First-principles data

At the RPBE//rev-vdW-DF2 level, N₂H₄* → 2 NH₂* on Br-precovered Mo(110) (3.6 Br/nm²) (1.12 nm² cell) (remark: not checked against measurements) shows a reaction energy (each species adsorbed separately) of -2.45 eV.

According to r2SCAN+rVV10//rev-vdW-DF2, the reaction tmeda* → CH3N(CH3)CH2CHN(CH3)CH3* + H* on Ni-terminated δ-Ni2Si(100) (axes b < a < c) (tmeda: tetramethylethylenediamine) (remark: not checked against measurements) has a reaction energy (each species adsorbed separately) of 0.36 eV.

According to optB88-vdW//rev-vdW-DF2, the surface reaction SiHN(C(CH₃)(NCH₃))(CH₃)(ads) → Me-amd(ads) + SiH(ads) on NiSi(111) (Ni/Si termination) (Me-amd: N,N'-dimethylacetamidinate) (remark: not checked against measurements; the surface itself rearranges) has a reaction energy (each species adsorbed separately) of -0.69 eV.

According to r2SCAN+rVV10, the reaction [C6H6N]* + Ru(cymene)(chd) → [C6H6N]Ru(cymene)* + chd (Ru(cymene)(chd) = (1,3-cyclohexadiene)(p-cymene)ruthenium) at a full inhibitor layer of aniline (bound by aniline → C6H6N* + ½ H2; 1.9 per nm²) on bare Ru(0001) (1.57 nm² cell) (remark: not checked against measurements; a spectator ligand has slipped on or left its metal) has a reaction energy (from the separated reactants to the separated products) of 0.02 eV.